formula & system & theory & remark & BE(Ru 3d5/2) relative to the Fermi edge with single-line experimental calibration [eV] & Ru 3d5/2 binding energy shift relative to the substrate peak [eV] & Ru 3d5/2 CLS in the initial-state approximation, relative to the substrate peak [eV] & final-state contribution to the Ru 3d5/2 core-level shift relative to the substrate peak [eV] \\
\hline
Ru(0001), with a quarter layer of O in hcp hollows (2×2) & surface Ru atom (bonded to 9 Ru, and to O and C of the adsorbate; 1.2 Å below the adsorbate-free surface's top heavy atom; one of 2 alike) beside reacted RuCpEt(CO)2 (split into C7H5O2Ru (on Ru) and C2H5 (on Ru)), coverage 0.99 per nm² & r2SCAN ΔSCF on r2SCAN+rVV10 geometries & its lab check passed, but had no case like this; other products may be lower & 279.78 & -0.21 & -0.19 & -0.02 \\